BiGaO3 (Pmc21) by r2SCAN → average volume per atom 13 A^3/atom
trigonal NbSn3Te5 (P312) by r2SCAN+rVV10 → average volume per atom 32 A^3/atom
orthorhombic Ca3GaLaSb4 (Immm) by r2SCAN → average volume per atom 32 A^3/atom
tetragonal C3CaPd5 (P4/mmm) by r2SCAN → average volume per atom 15 A^3/atom
orthorhombic In2O6SnZn (Pcca) by r2SCAN+rVV10 → average volume per atom 12 A^3/atom
orthorhombic RuSb3Sr3 (Cmce) by r2SCAN → average volume per atom 33 A^3/atom
trigonal NO5ScY2Zr (P31m) by r2SCAN → average volume per atom 14 A^3/atom
CdGaSbSe (Pmn21) by r2SCAN+rVV10 → average volume per atom 28 A^3/atom
rhombohedral BaF11FeMn3 (R3c) by r2SCAN → average volume per atom 14 A^3/atom
tetragonal Ba4FeMnO12Ta2 (P4_2/mmc) by r2SCAN → average volume per atom 13 A^3/atom
orthorhombic Ca2La4N6Ni3 (Immm) by r2SCAN → average volume per atom 17 A^3/atom
cubic Hf4Ni5Sn4 (P-43m) by r2SCAN → average volume per atom 18 A^3/atom
orthorhombic Se5Sn2Sr (Pna2_1) by r2SCAN+rVV10 → average volume per atom 28 A^3/atom
monoclinic S5SbScSn (P2_1/m) by r2SCAN+rVV10 → average volume per atom 23 A^3/atom
monoclinic P4PtRu (P2_1) by r2SCAN+rVV10 → average volume per atom 15 A^3/atom
Sr2MoO4 (I4/mmm) by HSE06 → average volume per atom 14 A^3/atom
Rh2GeS5 (C2) by r2SCAN+rVV10 → average volume per atom 19 A^3/atom
YCoTiI7 (P-3) by r2SCAN+U+rVV10 → average volume per atom 36 A^3/atom
orthorhombic Li5N (Pmmm) by r2SCAN → average volume per atom 15 A^3/atom
monoclinic Ga2GeMgO6 (P2_1/c) by r2SCAN → average volume per atom 11 A^3/atom
orthorhombic AsF3MnPt2 (Imma) by r2SCAN+rVV10 → average volume per atom 16 A^3/atom
orthorhombic Al2GeSe6Zn (Pna2_1) by r2SCAN+rVV10 → average volume per atom 25 A^3/atom
tetragonal B2MnTa2 (P4/mbm) by r2SCAN → average volume per atom 11 A^3/atom
monoclinic N5TaY2Zn2 (Cm) by r2SCAN → average volume per atom 13 A^3/atom